crystal; symmetry; theory; ratio of absorption cross-section to particle volume for a small sphere suspended in water at wavelengths of 400 to 700 nm [μm²/μm³]; ratio of absorption cross-section to particle volume for a small sphere suspended in water at wavelengths of 700 to 1350 nm [μm²/μm³]
SrNi2Sn2; Fddd; r²SCAN; 25; 7.0
Sn4GaMg; P2_1/c, monoclinic; r²SCAN; 6.0; 1.6
Ga2Ru2BaB; P4/mmm, tetragonal; r²SCAN; 14; 7.6
IrRhVMg; F-43m, cubic; r²SCAN; 9.8; 3.7